Calculated properties

compound; space group; functional; result
YSn2Bi; P4/mmm; r2SCAN+rVV10; "distance between nearest tin atoms 3.24 angstrom; distance between the nearest yttrium and bismuth atoms 3.24 angstrom"
Pb3Yb4O12; P-1; r2SCAN; "distance between the nearest lead and oxygen atoms 2.12 angstrom; distance between the nearest ytterbium and oxygen atoms 2.19 angstrom"
Y3HfFe8; R3m; r2SCAN; "distance between nearest iron atoms 2.53 angstrom; distance between the nearest hafnium and iron atoms 2.95 angstrom; distance between the nearest yttrium and iron atoms 2.96 angstrom"
CsLiThSe3; Cmcm; r2SCAN+rVV10; "distance between the nearest lithium and selenium atoms 2.54 angstrom; distance between the nearest thorium and selenium atoms 2.91 angstrom; distance between the nearest cesium and selenium atoms 3.63 angstrom"
UBe13; Fm-3c; r2SCAN; "distance between nearest beryllium atoms 2.15 angstrom; distance between the nearest uranium and beryllium atoms 3.00 angstrom"
Ti5Si; Cmmm; r2SCAN; "distance between the nearest titanium and silicon atoms 2.73 angstrom; distance between nearest titanium atoms 2.73 angstrom"
Sr2AgZn4In3; P-4m2; r2SCAN; "distance between the nearest zinc and indium atoms 2.67 angstrom; distance between the nearest silver and zinc atoms 2.69 angstrom; distance between the nearest strontium and indium atoms 3.49 angstrom"
Rh3Zn2Ge2; R-3m; r2SCAN; "distance between the nearest rhodium and germanium atoms 2.44 angstrom; distance between the nearest rhodium and zinc atoms 2.57 angstrom"
SrHg2CdF8; I-4m2; r2SCAN; "distance between the nearest cadmium and fluorine atoms 2.36 angstrom; distance between the nearest mercury and fluorine atoms 2.41 angstrom; distance between the nearest strontium and fluorine atoms 2.46 angstrom"
NbMoPd6; Pmm2; r2SCAN; "distance between nearest palladium atoms 2.70 angstrom; distance between the nearest molybdenum and palladium atoms 2.72 angstrom; distance between the nearest niobium and palladium atoms 2.73 angstrom"
La2Sc; C2/m; r2SCAN; "distance between nearest scandium atoms 3.19 angstrom; distance between the nearest lanthanum and scandium atoms 3.45 angstrom"
NiCo2Te6; P-31m; r2SCAN+rVV10; "distance between the nearest cobalt and tellurium atoms 2.53 angstrom; distance between the nearest nickel and tellurium atoms 2.57 angstrom"
Sc6PTe3S2; C2/m; r2SCAN; "distance between the nearest scandium and phosphorus atoms 2.57 angstrom; distance between the nearest scandium and sulfur atoms 2.62 angstrom; distance between the nearest scandium and tellurium atoms 2.97 angstrom"
BaIn3Ge; I4mm; r2SCAN; "distance between the nearest indium and germanium atoms 2.70 angstrom; distance between the nearest barium and indium atoms 3.70 angstrom"
La3Mg2In; Cmmm; r2SCAN; "distance between the nearest lanthanum and indium atoms 3.41 angstrom; distance between the nearest lanthanum and magnesium atoms 3.41 angstrom"
Rb3H2I; P-3m1; r2SCAN+rVV10; "distance between the nearest rubidium and hydrogen atoms 3.07 angstrom; distance between the nearest rubidium and iodine atoms 3.56 angstrom"
YCo4B; P6/mmm; r2SCAN; "distance between the nearest cobalt and boron atoms 2.05 angstrom; distance between nearest cobalt atoms 2.42 angstrom; distance between the nearest yttrium and cobalt atoms 2.90 angstrom"
K3Mg2PaS6; C2/m; r2SCAN; "distance between the nearest protactinium and sulfur atoms 2.66 angstrom; distance between the nearest magnesium and sulfur atoms 2.67 angstrom; distance between the nearest potassium and sulfur atoms 3.15 angstrom"
TaPd6Au5; Cmmm; r2SCAN; "distance between the nearest tantalum and palladium atoms 2.73 angstrom; distance between the nearest palladium and gold atoms 2.74 angstrom"
K2TiOSe2; C2/m; r2SCAN+rVV10; "distance between the nearest titanium and oxygen atoms 1.85 angstrom; distance between the nearest titanium and selenium atoms 2.35 angstrom; distance between the nearest potassium and selenium atoms 3.21 angstrom"
Y2CoGa3; Cm; r2SCAN; "distance between the nearest cobalt and gallium atoms 2.47 angstrom; distance between nearest gallium atoms 2.61 angstrom; distance between the nearest yttrium and cobalt atoms 2.94 angstrom"
Co4Ni; I4/m; r2SCAN; "distance between nearest cobalt atoms 2.46 angstrom; distance between the nearest cobalt and nickel atoms 2.47 angstrom"
YIrAl4; Pmma; r2SCAN; "distance between the nearest iridium and aluminum atoms 2.37 angstrom; distance between the nearest yttrium and iridium atoms 2.90 angstrom"
Ca3GaSb3; Pnma; r2SCAN+rVV10; "distance between the nearest gallium and antimony atoms 2.71 angstrom; distance between the nearest calcium and antimony atoms 3.11 angstrom"